Relaxed structures from a DFT study of O on P's site at the Ga core of the 30° Shockley partial in GaP (F-43m)

They can include metastable forms and reference structures, such as a clean host or a free molecule. Learned potentials proposed many of the starting structures, and made any amorphous part.

The defect in the perfect supercell (Ga288OP287, net moment 1 μB), relaxed in r2SCAN:
576
Lattice="20.0321 -18.8864 0 20.0321 18.8864 0 0 0 15.4207" pbc="T T T"
P 20.026 -16.53 -0.001
Ga 22.253 -15.74 -0.001
P 15.58 -13.382 -0.001
P 22.257 -13.379 -0.001
Ga 17.805 -12.593 -0.001
Ga 24.483 -12.59 -0.001
P 11.13 -10.232 0
P 17.807 -10.231 0
P 24.486 -10.229 -0.001
Ga 13.355 -9.444 0
Ga 20.032 -9.443 0
Ga 26.713 -9.44 -0.002
P 13.355 -7.082 0
P 20.034 -7.082 0
Ga 8.903 -6.296 0
Ga 15.581 -6.294 0
Ga 22.26 -6.295 0
P 8.901 -3.935 0
P 15.582 -3.933 0
P 22.265 -3.934 0
Ga 4.445 -3.149 0
Ga 11.128 -3.146 0
Ga 17.809 -3.145 0
Ga 24.492 -3.149 0
P 4.448 -0.787 -0.001
P 11.128 -0.785 0
P 17.807 -0.784 0
P 24.488 -0.788 -0.001
Ga 6.675 0.001 -0.001
Ga 13.354 0.004 0
Ga 20.034 0.001 0
P 6.676 2.363 -0.001
P 13.354 2.365 0
P 20.033 2.362 0
P 26.713 2.357 -0.001
Ga 22.259 3.147 0
Ga 28.94 3.14 0
Ga 35.611 3.142 -0.002
Ga 8.902 3.153 -0.001
Ga 15.579 3.155 0
P 8.904 5.516 -0.001
P 15.578 5.518 -0.001
P 22.259 5.508 0
P 28.938 5.502 0
Ga 17.806 6.299 -0.001
Ga 24.485 6.293 0
Ga 31.162 6.293 0
P 17.805 8.66 -0.001
P 24.484 8.655 0
Ga 20.031 9.444 0
Ga 26.71 9.44 0
P 20.029 11.804 -0.001
P 26.709 11.802 0
Ga 15.573 12.596 0.002
Ga 22.255 12.59 -0.001
P 22.249 14.951 -0.002
Ga 18.917 -15.74 1.927
P 18.919 -13.379 1.927
P 25.596 -13.377 1.927
Ga 14.468 -12.594 1.927
Ga 21.145 -12.591 1.927
P 14.468 -10.232 1.927
P 21.147 -10.229 1.927
P 27.823 -10.228 1.927
Ga 10.017 -9.445 1.928
Ga 16.694 -9.443 1.927
Ga 23.373 -9.442 1.927
Ga 30.047 -9.437 1.928
P 10.016 -7.083 1.928
P 16.695 -7.082 1.927
P 23.376 -7.081 1.926
P 30.051 -7.078 1.924
Ga 12.242 -6.295 1.928
Ga 18.921 -6.294 1.927
Ga 25.603 -6.294 1.925
Ga 32.278 -6.289 1.925
P 5.56 -3.936 1.927
P 12.242 -3.933 1.928
P 18.923 -3.932 1.928
P 25.626 -3.935 1.915
P 32.275 -3.935 1.868
Ga 27.866 -3.151 1.905
Ga 34.496 -3.154 1.925
Ga 7.787 -3.148 1.927
Ga 14.468 -3.146 1.928
Ga 21.151 -3.147 1.928
P 1.105 -0.789 1.925
P 7.788 -0.786 1.927
P 14.467 -0.784 1.928
P 21.148 -0.786 1.928
P 27.833 -0.794 1.919
P 34.497 -0.791 1.924
Ga 3.333 -0.002 1.926
Ga 10.014 0.003 1.927
Ga 16.694 0.004 1.928
Ga 23.375 -0.001 1.927
Ga 30.066 -0.04 1.905
Ga 36.719 -0.002 1.928
P 30.058 2.333 1.916
P 3.335 2.36 1.926
P 10.015 2.365 1.926
P 16.692 2.366 1.927
P 23.373 2.36 1.928
P 36.724 2.359 1.927
Ga 5.562 3.148 1.927
Ga 18.919 3.15 1.928
Ga 25.6 3.144 1.927
Ga 32.275 3.141 1.926
Ga 12.24 3.154 1.926
P 12.24 5.517 1.925
P 18.918 5.511 1.927
P 25.598 5.505 1.928
P 32.275 5.503 1.926
Ga 7.789 6.298 1.927
Ga 14.462 6.315 1.921
Ga 21.145 6.295 1.928
Ga 27.825 6.29 1.928
P 14.457 8.682 1.913
P 21.144 8.656 1.928
P 27.824 8.652 1.928
Ga 16.689 9.448 1.925
Ga 23.371 9.442 1.928
P 16.688 11.808 1.926
P 23.369 11.803 1.927
Ga 18.913 12.593 1.925
Ga 25.595 12.589 1.928
P 18.892 14.953 1.913
Ga 21.125 15.737 1.921
P 28.945 -3.938 3.849
Ga 24.504 -3.15 3.847
Ga 31.167 -3.152 3.826
P 31.168 -0.795 3.849
Ga 28.945 3.13 3.848
P 20.03 -16.526 3.855
Ga 22.256 -15.739 3.855
P 15.581 -13.378 3.855
P 22.257 -13.378 3.855
Ga 17.807 -12.59 3.855
Ga 24.483 -12.591 3.855
P 11.13 -10.234 3.855
P 17.808 -10.229 3.855
P 24.484 -10.23 3.855
Ga 13.356 -9.444 3.855
Ga 20.034 -9.442 3.855
Ga 26.71 -9.443 3.855
P 13.356 -7.082 3.855
P 20.036 -7.08 3.855
P 26.712 -7.083 3.854
Ga 8.902 -6.296 3.855
Ga 15.582 -6.294 3.855
Ga 22.263 -6.294 3.854
Ga 28.939 -6.298 3.853
P 8.9 -3.935 3.855
P 15.583 -3.932 3.856
P 22.273 -3.934 3.852
P 35.607 -3.935 3.854
Ga 4.442 -3.149 3.853
Ga 11.127 -3.147 3.855
Ga 17.81 -3.145 3.856
P 4.447 -0.788 3.854
P 11.127 -0.785 3.855
P 17.808 -0.783 3.856
P 24.493 -0.79 3.852
P 37.835 -0.787 3.854
Ga 6.673 -0.001 3.854
Ga 13.353 0.004 3.855
Ga 20.035 0.001 3.856
Ga 26.72 -0.007 3.851
Ga 33.391 -0.002 3.853
P 6.675 2.361 3.854
P 13.353 2.366 3.854
P 20.033 2.362 3.856
P 26.716 2.353 3.853
P 33.389 2.358 3.854
Ga 8.901 3.149 3.855
Ga 22.26 3.147 3.856
Ga 35.613 3.147 3.855
Ga 15.578 3.157 3.853
P 8.902 5.51 3.855
P 15.575 5.52 3.85
P 22.259 5.508 3.856
P 28.94 5.495 3.852
Ga 11.127 6.299 3.854
Ga 17.804 6.299 3.854
Ga 24.485 6.292 3.856
Ga 31.163 6.291 3.854
P 11.127 8.659 3.854
P 17.802 8.66 3.853
P 24.484 8.654 3.856
Ga 13.352 9.449 3.853
Ga 20.029 9.445 3.854
Ga 26.711 9.439 3.856
P 13.352 11.809 3.854
P 20.027 11.806 3.853
P 26.708 11.801 3.856
Ga 15.578 12.592 3.855
Ga 22.253 12.591 3.854
P 22.245 14.952 3.85
Ga 17.8 15.738 3.853
Ga 20.028 18.886 3.855
Ga 18.918 -15.738 5.783
P 18.919 -13.377 5.783
P 25.595 -13.378 5.783
Ga 14.469 -12.591 5.783
Ga 21.145 -12.59 5.783
P 14.469 -10.23 5.783
P 21.146 -10.229 5.783
P 27.822 -10.23 5.783
Ga 10.017 -9.446 5.783
Ga 16.695 -9.442 5.783
Ga 23.372 -9.443 5.783
P 10.016 -7.084 5.783
P 16.696 -7.08 5.783
P 23.375 -7.082 5.783
P 30.049 -7.082 5.783
Ga 12.242 -6.295 5.783
Ga 18.923 -6.293 5.783
Ga 25.601 -6.297 5.783
Ga 32.273 -6.291 5.783
P 5.556 -3.936 5.783
P 12.242 -3.934 5.783
P 18.928 -3.932 5.783
P 25.608 -3.936 5.782
P 32.271 -3.933 5.783
Ga 27.835 -3.151 5.782
Ga 7.784 -3.148 5.783
Ga 14.468 -3.145 5.783
Ga 21.159 -3.148 5.782
Ga 34.495 -3.148 5.783
P 1.109 -0.788 5.783
P 7.786 -0.787 5.783
P 14.467 -0.783 5.783
P 21.151 -0.787 5.782
P 27.829 -0.792 5.782
P 34.5 -0.788 5.783
Ga 3.335 -0.001 5.783
Ga 10.013 0.001 5.783
Ga 16.693 0.007 5.783
Ga 23.38 -0.004 5.782
Ga 30.056 -0.011 5.783
Ga 36.724 0 5.783
P 3.337 2.36 5.783
P 10.014 2.362 5.783
P 16.69 2.369 5.783
P 23.376 2.358 5.782
P 30.054 2.35 5.783
P 36.725 2.36 5.783
Ga 5.563 3.147 5.783
Ga 25.604 3.141 5.782
Ga 32.277 3.144 5.782
Ga 12.239 3.151 5.783
Ga 18.918 3.151 5.783
P 12.24 5.512 5.783
P 18.917 5.512 5.783
P 25.6 5.502 5.783
P 32.276 5.505 5.783
Ga 7.789 6.296 5.783
Ga 14.465 6.302 5.783
Ga 21.144 6.296 5.783
Ga 27.828 6.283 5.783
P 27.825 8.647 5.783
P 14.464 8.662 5.783
P 21.142 8.658 5.783
Ga 10.015 9.444 5.782
Ga 16.691 9.445 5.783
Ga 23.369 9.443 5.783
P 16.691 11.806 5.783
P 23.367 11.804 5.783
Ga 18.916 12.592 5.783
Ga 25.593 12.589 5.783
P 18.912 14.952 5.783
Ga 21.138 15.738 5.783
P 20.03 -16.526 7.71
Ga 22.256 -15.739 7.71
P 15.581 -13.378 7.71
P 22.257 -13.378 7.71
Ga 17.807 -12.59 7.71
Ga 24.483 -12.591 7.71
P 11.13 -10.234 7.71
P 17.808 -10.229 7.71
P 24.484 -10.23 7.71
Ga 13.356 -9.444 7.71
Ga 20.034 -9.442 7.711
Ga 26.71 -9.443 7.71
P 13.356 -7.082 7.71
P 20.036 -7.08 7.71
P 26.712 -7.083 7.711
Ga 8.902 -6.296 7.71
Ga 15.582 -6.294 7.71
Ga 22.263 -6.294 7.711
Ga 28.939 -6.298 7.713
P 8.9 -3.935 7.71
P 15.583 -3.932 7.71
P 22.272 -3.933 7.713
P 28.945 -3.938 7.716
P 35.607 -3.935 7.711
Ga 24.504 -3.15 7.717
Ga 31.167 -3.152 7.739
Ga 4.442 -3.149 7.713
Ga 11.127 -3.147 7.71
Ga 17.81 -3.145 7.709
P 4.447 -0.788 7.711
P 11.127 -0.785 7.71
P 17.808 -0.783 7.709
P 24.493 -0.79 7.713
P 31.168 -0.795 7.716
P 37.835 -0.787 7.711
Ga 6.673 -0.001 7.711
Ga 13.353 0.004 7.71
Ga 20.035 0.001 7.709
Ga 26.72 -0.007 7.714
Ga 33.391 -0.002 7.713
P 6.675 2.361 7.711
P 13.353 2.366 7.711
P 20.033 2.362 7.709
P 26.716 2.353 7.713
P 33.389 2.358 7.711
Ga 8.901 3.149 7.711
Ga 22.26 3.147 7.709
Ga 28.945 3.129 7.717
Ga 35.613 3.147 7.71
Ga 15.578 3.157 7.712
P 8.902 5.51 7.71
P 15.575 5.52 7.715
P 22.259 5.508 7.709
P 28.94 5.495 7.713
Ga 11.127 6.299 7.711
Ga 17.804 6.299 7.711
Ga 24.485 6.292 7.709
Ga 31.163 6.291 7.711
P 11.127 8.659 7.711
P 17.802 8.66 7.712
P 24.484 8.654 7.709
Ga 13.352 9.449 7.712
Ga 20.029 9.445 7.711
Ga 26.711 9.439 7.709
P 13.352 11.809 7.711
P 20.027 11.806 7.712
P 26.708 11.801 7.709
Ga 15.578 12.592 7.71
Ga 22.253 12.591 7.711
P 22.245 14.952 7.715
Ga 17.8 15.738 7.712
Ga 20.028 18.886 7.711
Ga 18.917 -15.74 9.638
P 18.919 -13.378 9.638
P 25.596 -13.377 9.638
Ga 14.468 -12.594 9.639
Ga 21.145 -12.591 9.638
P 14.468 -10.232 9.638
P 21.147 -10.229 9.638
P 27.823 -10.228 9.638
Ga 10.017 -9.445 9.637
Ga 16.694 -9.443 9.638
Ga 23.373 -9.442 9.639
Ga 30.047 -9.437 9.637
P 10.016 -7.083 9.637
P 16.695 -7.082 9.638
P 23.376 -7.081 9.639
P 30.051 -7.078 9.641
Ga 12.242 -6.295 9.637
Ga 18.921 -6.294 9.638
Ga 25.603 -6.294 9.639
Ga 32.278 -6.289 9.64
P 5.56 -3.936 9.638
P 12.242 -3.933 9.637
P 18.923 -3.932 9.637
P 25.626 -3.934 9.649
Ga 34.496 -3.154 9.64
Ga 7.787 -3.148 9.638
Ga 14.468 -3.146 9.637
Ga 21.151 -3.147 9.637
P 1.105 -0.789 9.64
P 7.788 -0.786 9.638
P 14.467 -0.784 9.638
P 21.148 -0.786 9.637
P 27.833 -0.794 9.646
P 34.497 -0.791 9.641
Ga 3.332 -0.002 9.639
Ga 10.014 0.003 9.638
Ga 16.694 0.004 9.637
Ga 23.375 -0.001 9.638
Ga 36.72 -0.002 9.637
P 30.058 2.333 9.649
P 3.335 2.36 9.639
P 10.015 2.365 9.639
P 16.692 2.366 9.638
P 23.373 2.36 9.637
P 36.724 2.359 9.638
Ga 5.562 3.148 9.638
Ga 18.92 3.15 9.637
Ga 25.6 3.144 9.638
Ga 32.275 3.141 9.639
Ga 12.24 3.154 9.639
P 12.24 5.517 9.64
P 18.918 5.511 9.638
P 25.599 5.505 9.637
P 32.275 5.503 9.639
Ga 7.789 6.298 9.638
Ga 14.462 6.315 9.645
Ga 21.145 6.295 9.637
Ga 27.825 6.29 9.637
P 21.144 8.656 9.637
P 27.824 8.652 9.637
Ga 16.689 9.448 9.64
Ga 23.371 9.442 9.637
P 16.688 11.808 9.64
P 23.369 11.803 9.638
Ga 18.913 12.593 9.64
Ga 25.595 12.589 9.637
Ga 21.125 15.737 9.645
P 32.275 -3.936 9.697
Ga 27.866 -3.151 9.66
Ga 30.066 -0.04 9.66
P 14.457 8.682 9.652
P 18.891 14.953 9.652
P 20.026 -16.53 11.566
Ga 22.253 -15.74 11.566
P 15.58 -13.382 11.566
P 22.257 -13.379 11.566
Ga 17.805 -12.593 11.566
Ga 24.483 -12.59 11.566
P 11.13 -10.232 11.565
P 17.807 -10.231 11.566
P 24.487 -10.229 11.566
Ga 13.355 -9.444 11.565
Ga 20.032 -9.443 11.566
Ga 26.713 -9.44 11.567
P 13.355 -7.082 11.565
P 20.034 -7.082 11.565
P 26.715 -7.08 11.567
Ga 8.903 -6.296 11.565
Ga 15.581 -6.294 11.565
Ga 22.26 -6.295 11.565
Ga 28.938 -6.291 11.571
P 8.901 -3.935 11.565
P 15.582 -3.933 11.565
P 22.265 -3.934 11.565
P 28.998 -3.937 11.601
P 35.547 -3.936 11.598
Ga 4.445 -3.149 11.566
Ga 11.128 -3.146 11.565
Ga 17.809 -3.145 11.565
Ga 24.492 -3.149 11.565
P 4.448 -0.787 11.566
P 11.128 -0.785 11.565
P 17.807 -0.784 11.565
P 24.488 -0.788 11.566
P 31.184 -0.846 11.601
P 37.824 -0.793 11.567
Ga 6.675 0.001 11.566
Ga 13.354 0.004 11.565
Ga 20.034 0.001 11.565
Ga 26.714 -0.004 11.569
Ga 33.383 -0.004 11.571
Ga 40.054 -0.005 11.568
P 6.677 2.363 11.566
P 13.354 2.365 11.566
P 20.033 2.362 11.565
P 26.712 2.357 11.566
P 33.386 2.355 11.567
Ga 22.259 3.147 11.565
Ga 28.94 3.14 11.565
Ga 35.611 3.142 11.567
Ga 8.902 3.153 11.566
Ga 15.579 3.155 11.566
P 8.904 5.516 11.566
P 15.578 5.517 11.566
P 22.259 5.508 11.565
P 28.938 5.502 11.565
Ga 11.129 6.307 11.568
Ga 17.806 6.299 11.566
Ga 24.485 6.293 11.565
Ga 31.162 6.293 11.565
P 11.129 8.672 11.567
P 17.805 8.659 11.566
P 24.484 8.655 11.565
Ga 20.031 9.444 11.565
Ga 26.71 9.44 11.565
Ga 13.341 9.486 11.586
P 20.029 11.804 11.566
P 26.709 11.802 11.565
P 13.334 11.865 11.598
Ga 15.573 12.596 11.563
Ga 22.255 12.59 11.566
P 22.249 14.951 11.567
Ga 17.761 15.737 11.586
Ga 31.268 -3.224 11.738
Ga 18.906 -15.752 13.493
P 18.914 -13.388 13.493
P 25.602 -13.37 13.493
Ga 14.468 -12.592 13.493
Ga 21.14 -12.596 13.493
P 14.468 -10.231 13.493
P 21.144 -10.233 13.493
P 27.84 -10.207 13.493
Ga 10.017 -9.445 13.493
Ga 16.694 -9.443 13.493
Ga 23.37 -9.444 13.493
Ga 30.072 -9.401 13.493
P 10.016 -7.083 13.493
P 16.695 -7.082 13.493
P 23.372 -7.083 13.493
P 30.087 -7.023 13.493
Ga 12.242 -6.295 13.493
Ga 18.921 -6.294 13.493
Ga 25.598 -6.296 13.493
Ga 32.273 -6.074 13.493
P 5.56 -3.936 13.493
P 12.242 -3.933 13.493
P 18.923 -3.933 13.493
P 25.605 -3.936 13.493
O 32.278 -3.937 13.493
Ga 27.831 -3.155 13.493
Ga 34.289 -3.221 13.493
Ga 7.787 -3.147 13.493
Ga 14.468 -3.146 13.493
Ga 21.15 -3.147 13.493
P 1.107 -0.788 13.493
P 7.788 -0.786 13.493
P 14.467 -0.784 13.493
P 21.147 -0.786 13.493
P 27.829 -0.792 13.493
P 34.456 -0.844 13.493
Ga 3.335 0 13.493
Ga 10.014 0.002 13.493
Ga 16.693 0.004 13.493
Ga 23.373 -0.001 13.493
Ga 30.057 -0.006 13.493
Ga 36.694 -0.037 13.493
P 36.709 2.336 13.493
P 3.338 2.362 13.493
P 10.015 2.364 13.493
P 16.692 2.366 13.493
P 23.373 2.36 13.493
P 30.052 2.353 13.493
Ga 18.919 3.15 13.493
Ga 25.599 3.145 13.493
Ga 32.274 3.145 13.493
Ga 5.565 3.153 13.493
Ga 12.241 3.153 13.493
P 12.241 5.516 13.493
P 18.919 5.51 13.493
P 25.598 5.506 13.493
P 32.275 5.506 13.493
Ga 7.797 6.313 13.493
Ga 14.464 6.308 13.493
Ga 21.146 6.295 13.493
Ga 27.825 6.29 13.493
P 14.464 8.672 13.493
P 21.145 8.656 13.493
P 27.824 8.652 13.493
Ga 16.693 9.45 13.493
Ga 23.371 9.442 13.493
P 16.687 11.809 13.493
P 23.369 11.803 13.493
Ga 18.913 12.589 13.493
Ga 25.596 12.589 13.493
P 18.903 14.95 13.493
Ga 21.133 15.738 13.493
Ga 31.268 -3.223 15.247
P 26.715 -7.08 15.419
Ga 28.937 -6.291 15.415
P 28.997 -3.936 15.385
P 35.547 -3.936 15.388
P 31.183 -0.845 15.385
P 37.825 -0.792 15.419
Ga 26.714 -0.004 15.417
Ga 33.383 -0.004 15.415
Ga 40.054 -0.004 15.418
P 33.386 2.355 15.419
Ga 11.129 6.307 15.418
P 11.129 8.671 15.419
Ga 13.341 9.487 15.4
P 13.334 11.865 15.388
Ga 17.761 15.737 15.4
